Computed values

10-cation-layer free-standing (0001) slab of hexagonal wurtzite ZnO (P63mc), 2 each of F⁻ and H⁺ adsorbed on the positive and negative surfaces, respectively, per 2×2 cell of 36 Å² by r2SCAN+rVV10 (remark: not checked against measurements) -> longitudinal surface stress along the 6.46 Å edge of the surface cell (negative if compressive) 1.38 N/m, surface stress ⊥ 6.46 Å cell edge (+ tensile, − compressive) 1.28 N/m, unsigned shear surface stress along the cell's 6.46 Å side 0.08 N/m